Calculated properties

At the DFT (r2SCAN) level, an O atom (bonded to 2 In, 1 Ga and 1 Zn at 1.95 to 2.14 Å) in amorphous In-Ga-Zn oxide (In:Ga:Zn = 2:1:2) (defect-free, quenched sample 4) (remark: such values missed their lab check; a learned potential made the glass; the sign means little, as η is near 1) shows a ¹⁷O NMR quadrupolar coupling parameter C_Q of 1.30 MHz and a quadrupole asymmetry parameter η of 0.98.

At the one-shot HSE06 on r2SCAN+rVV10 orbitals and geometries level, a free-standing (11-20) film of 11 cation layers cut from wurtzite (P63mc) ZnO (bare) (remark: not checked against measurements; the k-mesh can miss a band edge) shows a mean ionization potential (IP) of the top and bottom surfaces of 7.30 eV, an electron affinity referenced to the mean vacuum level of the two surfaces of 4.56 eV and a calculated energy gap (counting any surface states) of 2.8 eV.

At the r2SCAN-D4//ωB97X-D3(BJ) level, the electron-induced heterolysis SeH(NCO) → SeH⁺ + NCO⁻ in the gas phase (remark: not checked against measurements) shows a reaction threshold energy from thermochemistry at 0 K of 8.87 eV.

According to ωB97X-D3(BJ), the gas-phase abstraction Co(tmeda)Cl2 + CH3 → Co(CH3N(CH3)CH2CHN(CH3)CH3)Cl2 + CH4 (tmeda: tetramethylethylenediamine) (remark: spin-contaminated) has a partial atomic charge (Hirshfeld) on Co in product 1 of 0.24 e.